Calculated properties

trigonal VFeC [P3m1], at 4 GPa
functional: PBEsol
ΔV/V: -1.656 %

trigonal TiTaNbC3 [P-3m1], at 2 GPa
functional: PBEsol
ΔV/V: -0.640 %

PdPb2 [I4/mcm], at 1 GPa
functional: PBEsol
ΔV/V: -1.185 %

NbBGe2 [R3m], at 10 GPa
functional: PBEsol
ΔV/V: -6.660 %

WSTe [P-6m2], at 6 GPa
functional: PBE+D3(BJ)
ΔV/V: -7.830 %

2H-germanium, at 1.5 GPa
functional: PBEsol
ΔV/V: -2.169 %

tetragonal CuSiSb2 [P4/mmm], at 2 GPa
functional: PBEsol
ΔV/V: -2.262 %

rhombohedral LiZn [R-3m], at 6 GPa
functional: PBEsol
ΔV/V: -10.15 %

tetragonal MgPbF6 [P4/mmm], at 6 GPa
functional: r2SCAN
ΔV/V: -7.412 %

GeSi5 [P3m1], at 1 GPa
functional: PBEsol
ΔV/V: -1.077 %

tetragonal Ca2FeMoBi4 [P-4m2], at 3 GPa
functional: PBE
ΔV/V: -5.534 %

TaVS5 [I4mm], at 1.5 GPa
functional: PBEsol
ΔV/V: -2.656 %